DFT results

| Crystal | Symmetry | Case | Functional | Remark | Substitution energy [eV] |
|---|---|---|---|---|---|
| Nb3ReSe8 | - | Bi substitutional on Nb (Bi_Nb) (site 3 of 3) in a sheet, sublattice concentration 1/9 | PBEsol | - | 3.37 |
| ScRuAl5 | P4/mmm, no. 123 | Au substitutional on Ru (Au_Ru), sublattice concentration 1/4 | r2SCAN | doubtful | 0.84 |
| Nb2Tl5S4Br9 | C2/m, no. 12 | Pb substitutional on Tl (Pb_Tl) (6-fold site), sublattice concentration 1/10 | r²SCAN+SOC | doubtful: it includes the strain energy of another functional's geometry | 1.20 |
| BaRhPt2Ga4 | R-3m, no. 166 | Pd substitutional on Rh (Pd_Rh), sublattice concentration 1/4 | PET-OMAD-S (machine-learned potential) | - | 0.12 |
| Ba2Ag3GaAl4 | C222 | Sr substituting for Ba, 1 in 6 | PBEsol | - | -0.13 |
| Bi2Se3O10 | C2/c | Au substituting for Se (4-fold site), 1 in 6 | MACE-MPA-0+D3(BJ) (machine-learned potential) | - | 5.28 |
| delafossite CuInO2 | - | Pd substitutional on In (Pd_In), sublattice concentration 1/7 | PET-OMat-S (machine-learned potential) | - | 3.27 |
| Li3NbO4 | I-43m, no. 217 | Pb substitutional on Li (Pb_Li), sublattice concentration 1/12 | r2SCAN | - | 6.27 |
| SrMnNiAs2 | I-4m2, no. 119 | Fe substitutional on Mn (Fe_Mn), sublattice concentration 1/5 | PBEsol | - | 0.17 |
| WMoS2Se2 | - | As substitutional on S (As_S) (next to 2 Mo and 1 W) in a sheet, sublattice concentration 1/12 | vdW-DF-cx | doubtful: it includes the strain energy of another functional's geometry | 2.46 |
| CaScAuSe3 | P21/m, no. 11 | Ag substitutional on Ca (Ag_Ca), sublattice concentration 1/4 | PET-OMat-S (machine-learned potential) | - | 3.90 |
| orthorhombic ZnGeN2 | Pna21 | Au substituting for Zn, 1 in 8 | HSE06 | doubtful: it includes the strain energy of another functional's geometry | 4.57 |
| Pd5SnSi | P4/mmm | Ge substituting for Si, 1 in 4 | PBEsol | - | 0.70 |
| PtNi3GeSi3 | R3, no. 146 | Co substitutional on Pt (Co_Pt), sublattice concentration 1/4 | PBEsol | - | -0.68 |
| NbIr3 | Pm-3m | Cd substituting for Ir, 1 in 24 | HSE06 | - | 2.51 |
| Hf2ZrS4Se2 | P3m1, no. 156 | Te substitutional on Se (Te_Se) (next to 3 Hf), sublattice concentration 1/8 | PET-OMat-S (machine-learned potential) | doubtful: it includes the strain energy of another functional's geometry | 0.81 |
| AgInHfS4 | Imma, no. 74 | Ge substitutional on In (Ge_In), sublattice concentration 1/4 | vdW-DF2 | - | 1.01 |
| 2H-WTe2 | - | Ce substitutional on W (Ce_W), sublattice concentration 1/8 | LDA | doubtful: it includes the strain energy of another functional's geometry | -0.33 |
| PtIn2 | Fm-3m, no. 225 | As substitutional on Pt (As_Pt), sublattice concentration 1/8 | PBEsol | - | 0.99 |
| A15 Nb3Al | Pm-3n, no. 223 | Au substitutional on Nb (Au_Nb), sublattice concentration 1/24 | HSE06 | - | -0.94 |
| SnWO5 | C2, no. 5 | Bi substitutional on Sn (Bi_Sn), sublattice concentration 1/4 | r2SCAN | - | 2.93 |
| Zr4O | R-3 | C substituting for O (site 1 of 2), 1 in 6 | PBEsol | - | 4.08 |
| In3Ga5P2As6 | Cm, no. 8 | Se substitutional on As (Se_As) (site 2 of 6), sublattice concentration 1/18 | PBEsol | doubtful | -0.01 |
| ScCuGa2 | Cmcm, no. 63 | Ag substitutional on Cu (Ag_Cu), sublattice concentration 1/8 | HSE06 | doubtful: it includes the strain energy of another functional's geometry | 0.47 |
| Ba2MgO3 | C2/c, no. 15 | As substitutional on O (As_O) (site 1 of 4), sublattice concentration 1/12 | LDA | doubtful: it includes the strain energy of another functional's geometry | 6.75 |
| MoN | P3m1, no. 156 | Zn substitutional on Mo (Zn_Mo), sublattice concentration 1/18 | PBEsol | - | 0.77 |
| ReSTe | I-4m2, no. 119 | Pt substitutional on Re (Pt_Re), sublattice concentration 1/8 | PET-OMat-S+D3(BJ) (machine-learned potential) | - | 1.71 |
| Ba2CdH6 | I4/mmm, no. 139 | In substitutional on Cd (In_Cd), sublattice concentration 1/5 | HSE06 | doubtful: it includes the strain energy of another functional's geometry | 1.23 |
| Ti3MoRh2 | P-3m1 | Ag substituting for Rh (next to 8 Ti), 1 in 12 | BEEF-vdW | doubtful: it includes the strain energy of another functional's geometry | 2.52 |
| NaMnO4 | P21/c, no. 14 | Re substitutional on Mn (Re_Mn), sublattice concentration 1/4 | PBEsol | - | -2.12 |
| LaYBi | I4/mmm | Zr substituting for La, 1 in 10 | PET-MAD-S 1.6 (machine-learned potential) | - | 1.00 |
| rocksalt SnTe | Fm-3m, no. 225 | I substitutional on Te (I_Te), sublattice concentration 1/16 | r2SCAN | doubtful: the cells may differ in a second way, such as a distortion that only some of them made, so their differences needn't come from the stated change | 0.49 |